Computed values

HISS gives a Ga vacancy near the SiO₂/GaN(11̄00) interface (1.5 Å deep in GaN, measured from interface 2, 4-fold coordinated by N) (remark: one site in one model; a metastable level in HSE06; the defect moves or rebonds away from this site; the same calculation in HSE06 missed its lab check) a transition level above valence band of GaN (+3/+2) of 1.21 eV, a transition level above valence band of GaN (+3/0) of 0.94 eV and a transition level above valence band of GaN (+2/+1) of 1.07 eV. TASK predicts that an N vacancy with added H near the interface of Al2O3 on GaN(0001) (4.1 Å into the GaN from interface 1, the Ga face, (0001), of GaN against Al2O3) (remark: one site in one model; a metastable level in HSE06; the passivant doesn't stay bonded at the defect; the same calculation in HSE06 missed its lab check) has a transition level above valence band of GaN (+2/+1) of 2.01 eV. TASK predicts that a Ga vacancy near the Al₂SiO₅/GaN(0001) interface (d = 0.8 Å from interface 1 into GaN, (0001) Ga-face of GaN abutting Al₂SiO₅, NN: 3 N + 1 O) (remark: one site in one model; a metastable level in HSE06; the defect moves or rebonds away from this site; includes a wider rearrangement of the stack; not converged with the cell's size; the same calculation in HSE06 missed its lab check) has a transition level above valence band of GaN (+3/+2) of 0.93 eV and a transition level above valence band of GaN (+2/+1) of 1.10 eV. DFT-HSE06 predicts that a Si dangling bond with N_3 back-bonding and an added H, near the Si₃N₄-on-GaN(11̄00) interface (a-Si₃N₄ side of interface 1, d = 4.5 Å) (remark: one site in one model; the glass itself may hold the carrier; a lower structure may be missing; involves a charge at which the stack's own anions bond to each other; this method missed its lab check) has a transition level above valence band of GaN (+2/+1) of 0.91 eV and a transition level above valence band of GaN (+2/0) of 0.92 eV.